{"formula": "NiInCr4S8", "sg": "F-43m", "xc": "HSE", "calculated least direct gap [eV]": 1.54, "calculated band gap with spin-orbit coupling [eV]": 1.53}
{"formula": "NaHf3Pt3CuSn2Sb2", "sg": "R3m", "xc": "HSE", "calculated least direct gap [eV]": 1.05}
{"formula": "Ga3PTe3", "sg": "Cc", "xc": "HSE", "calculated least direct gap [eV]": 1.38}
{"formula": "PbCdTeSe", "sg": "R3m", "xc": "HSE06+D3", "calculated least direct gap [eV]": 1.36, "density [g/cm³]": 8.10}
{"formula": "CdZnGe2As4", "sg": "I-4", "xc": "HSE", "calculated least direct gap [eV]": 0.79}
{"formula": "Li5Mn4Ga5CrTe15", "sg": "Cm", "xc": "r²SCAN", "calculated least direct gap [eV]": 0.42}
{"formula": "Bi2SeS2", "sg": "R3m", "xc": "HSE", "calculated least direct gap [eV]": 1.07}
{"formula": "MgGa2SiAs4", "sg": "I-42m", "xc": "r2SCANh", "calculated least direct gap [eV]": 1.69, "calculated band gap with spin-orbit coupling [eV]": 1.61, "density [g/cm³]": 4.44, "energy above competing phases [meV/atom]": 15}